At the r2SCAN+rVV10 level, indium(101) grown on tungsten disulfide (0001) (remark: this method failed a lab check: work of separation) shows an interface separation energy of 0.465 J m-2.
At the r2SCAN+rVV10 level, rhodium monotelluride (10-10) grown on SiGe(110) shows a shortest nearest-neighbour distance across the interface of 2.33 Å and an interface dipole potential step ΔV of -0.197 eV.
According to r2SCAN+rVV10 with HSE06 band edges, LaOBr on arsenene (remark: this method failed a lab check: barrier for holes) has a valence band step from the top layer to the bottom layer of 2.26 eV.
According to r2SCAN+rVV10, ditantalum boride (001) grown on antimony selenide (100) has a shortest nearest-neighbour distance across the interface of 2.54 Å and an interface dipole potential step ΔV of 0.268 eV.
At the r2SCAN+rVV10 with HSE06 band edges level, I-42m NiSi3P4(102) on P3121 GaAsO4(01-12) shows a valence band step from the substrate to the film of 4.09 eV and a conduction band step from the substrate to the film of -0.310 eV.
At the r2SCAN+rVV10 level, dimolybdenum nitride (001) grown on copper(110), fit 3 shows an interface separation energy of 2.81 J m-2, a shortest nearest-neighbour distance across the interface of 1.94 Å and a contact potential Vc of -0.953 eV.
At the HSE06 hybrid DFT level, rhombohedral LiNbO₃ (space group R3c, rhombohedral) shows a calculated band-gap energy of 5.03 eV. Measurements on it find a band gap of 4.0 eV (approximate).
According to r2SCAN+rVV10, titanium nitride (100) grown on AlInAs₂(001) [zincblende (100)] has a shortest nearest-neighbour distance across the interface of 2.52 Å and an interface dipole potential step ΔV of -1.40 eV.